First-principles data

intermetallic Ta₂Mn₂FeAl [#63] by PBEsol → density ρ 11.57 g/cm3, mean nearest-neighbor separation 2.494 Å, unit-cell edge length a 4.802 Å, b lattice parameter 8.398 Å, cell parameter along the c axis 7.894 Å, ⟨d⟩ from the Ta site to its 16 NNs 2.858 Å
scandium copper carbide (Sc₂CuC₂) [#12] by r²SCAN → density ρ 4.277 g/cm3, mean nearest-neighbor separation 2.036 Å, unit-cell edge length a 10.33 Å, b lattice parameter 4.678 Å, cell parameter along the c axis 6.574 Å, conventional unit-cell parameter β 119.8 degrees
barium lead telluride (BaPbTe₂) [#123] by r²SCAN → density ρ 6.268 g/cm3, mean nearest-neighbor separation 3.409 Å, unit-cell edge length a 4.821 Å, cell parameter along the c axis 6.838 Å, ⟨d⟩ from the Pb site to its 6 NNs 3.412 Å
GeMg₄O₈Si [#216], -0.75% (001) biaxial strain by HSE06 → density ρ 4.032 g/cm3, mean nearest-neighbor separation 1.804 Å, d_min(Si–first shell) 1.668 Å, first-shell Si bond distance (max.) 1.668 Å, ε_⊥ (normal to the (001) plane) 0.563 %